DFT results

Compound  Symmetry  System  Theory  Remark  Highest optical phonon frequency at Γ [1/cm]
La₂SnZn₂  No. 71  -  GGA-PBEsol  without LO-TO splitting  190
Al2SSe2  Imm2  -  r²SCAN  without LO-TO splitting  493
Al₃AsGaSb₃  No. 38  -  r²SCAN  without LO-TO splitting  353
Mg2InN  R-3m  -  GGA-PBEsol  without LO-TO splitting  487
Ag5Al  P4/mmm  +1.5% uniaxial strain along [100], other dimensions held  GGA-PBEsol  without LO-TO splitting  242
V5Ni  P2/m  +1% biaxial strain in the (001) plane  r²SCAN  without LO-TO splitting  302
Cs₂La₂SSe₃  No. 156  +1.5% equibiaxial strain in (0001), other strain components zero  r²SCAN  without LO-TO splitting  224
Ag₂BaSi₂  No. 139  -  r²SCAN  without LO-TO splitting  353
InAlPSb  Pmm2  at 0.5 GPa  GGA-PBEsol  without LO-TO splitting  372
Ba₂CuZn  No. 160  -  rVV10  without LO-TO splitting  137
CrMn₃Mo₂  No. 166  (0001) plane strained biaxially by +0.5%  r²SCAN  without LO-TO splitting  334
Ag₂BePbSe₄  No. 82  -  PET-OMat-S (machine-learned potential)  without LO-TO splitting  444
In4Al2PSb5  P3m1  -1.5% biaxial strain in the (0001) plane  GGA-PBEsol  without LO-TO splitting  326
Bi₂CaO₆Pd  No. 146  constrained to the SrPdBi₂O₆ lattice  r²SCAN  without LO-TO splitting  614
BeOsSi  I4mm  -  GGA-PBEsol  without LO-TO splitting  581
Ag₂KNaTe₂  No. 164  -  GGA-PBEsol  without LO-TO splitting  168